Calculated properties

## Cd2 Mg1 Se4 Zn1 (I4̄)
MACE-MPA-0 (machine-learned potential) results
mean atomic volume: 27.7 Å3/atom

## rock-salt ZrN (Fm-3m)
DFT (r2SCAN) results
density of states N(E) averaged over approximately E_F ± 0.2 eV: 0.322 states/eV per atom
average electron speed at the Fermi level: 10.51 10⁵ m/s

## Na5 Ni1 O2 S1 (P4/mmm), neutral vacancy on the Ni sublattice (V_Ni), 36-atom simulation cell
DFT-PBEsol results
average outward displacement of the defect's nearest neighbors: 0.061 Å
max. displacement of host atoms: 0.111 Å

## CoFe (Cmmm), (010) surface, 4.0 Å film
DFT-PBEsol results
average distance from each atom to its closest neighbor: 2.364 Å
separation of the film's two opposite outermost atomic planes: 2.050 Å
shortest interatomic contact: 2.306 Å

## (100) B1 La1 N1 Ni1 surface (P4/nmm), t_film = 3.7 Å
DFT (LDA) results
surface energy σ: 1.78 J/m²

## cuprite Cu₂O, neutral vacancy on the Cu sublattice (V_Cu), supercell of 24 atoms, under oxygen-rich conditions
DFT-PBE results
E_f: -0.20 eV

## B1 Ga3 P3 Sb1 (Pmm2), Si replacing P (Si_P) (site 3 of 3), 1 out of 12
DFT (LDA) results
density of states N(E) averaged over approximately E_F ± 0.4 eV: 0.084 states/eV per atom

## LaMnSi2 (Cmcm), (001) surface, 8.0 Å film
PET-OMat-S (machine-learned potential) results
surface energy σ: 1.28 J/m²